{"compound": "amorphous indium-oxygen (40 at.% In and 60 at.% O)", "system": "ruthenium atom occupying an indium site, arithmetic mean over sites", "method": "HSE06", "remark": "this method missed its lab check; a learned potential made the glass; only 3 of 6 sites gave a value", "vertical charge transition level above the VBM, charge -1 to 0 [eV]": 2.24, "-1 → 0 charge transition level below the conduction band bottom, atoms fixed in the relaxed structure of charge state -1 [eV]": -0.03}
{"compound": "amorphous aluminum zirconium lanthanum oxynitride (Al₀.₄₈Zr₀.₃₁La₀.₂₁O₁.₃₅₂N₀.₂₀₂)", "method": "r²SCAN+rVV10", "remark": "a learned potential made the glass; this method failed its lab check; its conductivities tend to be low", "AF thermal conductivity at 300 K [W m-1 K-1]": 0.910, "thermal diffusivity coefficient at 300 K [mm²/s]": 0.392}
{"compound": "amorphous Si₀.₇₅Zr₀.₁₇B₀.₀₈O₁.₉₆", "method": "r²SCAN+rVV10", "remark": "a learned potential made the glass; the cells have voids", "average BEC of B [e]": 2.32, "average BEC of O [e]": -1.74, "average BEC of Si [e]": 3.33, "average BEC of Zr [e]": 4.23}
{"compound": "amorphous Co₀.₆₃B₀.₂₇W₀.₁", "method": "r2SCAN", "remark": "a learned potential made the glass", "density ρ [g cm⁻³]": 9.89}
{"compound": "amorphous hafnium aluminum oxynitride (Hf₀.₅₁Al₀.₄₉O₀.₉₅₂N₀.₅₃₅)", "method": "r²SCAN+rVV10", "remark": "a learned potential made the glass", "harmonic specific heat at 100 K [kJ/(kg K)]": 0.126, "harmonic specific heat at 150 K [kJ/(kg K)]": 0.197, "harmonic specific heat at 200 K [kJ/(kg K)]": 0.257, "harmonic specific heat at 250 K [kJ/(kg K)]": 0.306, "harmonic specific heat at 300 K [kJ/(kg K)]": 0.343, "harmonic specific heat at 400 K [kJ/(kg K)]": 0.392}
{"compound": "amorphous Hf88Al12 oxynitride with 50% N", "method": "r²SCAN+rVV10", "remark": "a learned potential made the glass; this method failed its lab check; its conductivities tend to be low", "600 K thermal conductivity by the Allen-Feldman (AF) method [W m-1 K-1]": 0.961}
{"compound": "amorphous Si₀.₈₅Mg₀.₁₅Ox", "method": "HSE06", "remark": "a learned potential made the glass", "calculated E_gap (incl. tail states) [eV]": 5.798}
{"compound": "amorphous Hf₀.₅₉Al₀.₄₁O₁.₇₉", "method": "r²SCAN+rVV10", "remark": "a learned potential made the glass", "harmonic specific heat at 100 K [kJ/(kg K)]": 0.128, "harmonic specific heat at 150 K [kJ/(kg K)]": 0.200, "harmonic specific heat at 200 K [kJ/(kg K)]": 0.261, "harmonic specific heat at 250 K [kJ/(kg K)]": 0.308, "harmonic specific heat at 300 K [kJ/(kg K)]": 0.344, "harmonic specific heat at 400 K [kJ/(kg K)]": 0.391}